crystal; case; theory; electron affinity χ [eV]
BiSb3Se4Te2; sheet; LAK; 4.6